{"compound": "NiRh2S4", "space_group": "C2/m", "method": "r²SCAN", "G [GPa]": 48, "Young's modulus (Y) [GPa]": 123}
{"compound": "cubic Be3N2", "method": "r²SCAN", "G [GPa]": 201, "Young's modulus (Y) [GPa]": 465}
{"compound": "AlSiP", "space_group": "R3m", "method": "r²SCAN", "G [GPa]": 55, "Young's modulus (Y) [GPa]": 138}
{"compound": "NaFe6Ge6", "space_group": "Immm", "method": "r²SCAN", "G [GPa]": 82, "Young's modulus (Y) [GPa]": 200}
{"compound": "Nb4GaC3", "space_group": "P63/mmc", "method": "r²SCAN", "G [GPa]": 150, "Young's modulus (Y) [GPa]": 370}
{"compound": "Ta5Mn4Ru", "space_group": "P4/mmm", "method": "r²SCAN", "G [GPa]": 126, "Young's modulus (Y) [GPa]": 326}
{"compound": "Mg6RuO8", "space_group": "Fm-3m", "method": "r²SCAN", "G [GPa]": 100.1, "Young's modulus (Y) [GPa]": 244}
{"compound": "Cu5O2(AsO4)2", "space_group": "P-1", "method": "r²SCAN+U", "G [GPa]": 40, "Young's modulus (Y) [GPa]": 101}
{"compound": "Fe32O35", "space_group": "P1", "method": "r²SCAN+U", "G [GPa]": 56, "Young's modulus (Y) [GPa]": 149}
{"compound": "Ga2VO4", "space_group": "Imma", "method": "r²SCAN+U+rVV10", "G [GPa]": 83, "Young's modulus (Y) [GPa]": 218}
{"compound": "ZrAl2Ge", "space_group": "I-4m2", "method": "r²SCAN", "G [GPa]": 80, "Young's modulus (Y) [GPa]": 193}
{"compound": "CoTiO3", "space_group": "R-3", "method": "r²SCAN+U", "G [GPa]": 77, "Young's modulus (Y) [GPa]": 204}
{"compound": "Ca2VO4", "space_group": "Pbam", "method": "r²SCAN+U", "G [GPa]": 80, "Young's modulus (Y) [GPa]": 203}
{"compound": "CdPdSeO6", "space_group": "P-31c", "method": "r²SCAN+rVV10", "G [GPa]": 63, "Young's modulus (Y) [GPa]": 165}
{"compound": "Mg5ZnO6", "space_group": "C2/m", "method": "r²SCAN", "G [GPa]": 122, "Young's modulus (Y) [GPa]": 295}
{"compound": "Li4Mn2Si3O10", "space_group": "C2/c", "method": "r²SCAN+U", "G [GPa]": 45, "Young's modulus (Y) [GPa]": 115}